First-principles data

We ran r²SCAN+rVV10 on In2Te5 (diindium pentatelluride) (space group Cmc21, #36) (remark: doubtful: two programs disagree under rev-vdW-DF2) and found that its direction-averaged hole mass mh (harmonic mean) is 0.382 mₑ.
When Pb4SSe2Te (space group C2/m, #12) (biaxially strained by +1.5% in the (001) plane) is calculated with r2SCAN meta-GGA (remark: doubtful), the direction-averaged hole mass mh (harmonic mean) is 0.157 mₑ.
We ran r²SCAN+D3(BJ) on Ga3SbSe2Te4 (space group Pm, #6) and found that its direction-averaged hole mass mh (harmonic mean) is 0.374 mₑ and its median photon energy hν for optical transitions is 2.873 eV.
We ran r2SCAN meta-GGA on Ag2HgSiSTe3 (space group Cm, #8) and found that its direction-averaged hole mass mh (harmonic mean) is 0.229 mₑ, its modulus of rigidity (Hill average) is 12.31 GPa, its isotropic Young's modulus in the Voigt–Reuss–Hill (VRH) scheme is 32.67 GPa, its polycrystalline Poisson's ratio ν (Hill average) is 0.328 and its polycrystalline longitudinal elastic wave velocity vl is 2.811 km/s.
We ran DFT (PBEsol) on 2H-copper(I) gallium oxide (-1% uniaxial deformation along [0001]) (remark: doubtful) and found that its direction-averaged hole mass mh (harmonic mean) is 3.198 mₑ.
When AgLaSe2 (silver lanthanum selenide) (space group R-3m, #166) is calculated with r2SCAN meta-GGA (remark: doubtful), the direction-averaged hole mass mh (harmonic mean) is 0.538 mₑ.
We ran mTASK on Na2TlNbO4 (sodium thallium niobium oxide) (space group I-42m, #121) (biaxially strained by +2% in the (110) plane) and found that its direction-averaged hole mass mh (harmonic mean) is 2.330 mₑ.
When RbO4Cl (space group P42/nmc, #137) is calculated with DFT-LDA (remark: doubtful), the direction-averaged hole mass mh (harmonic mean) is 2.929 mₑ.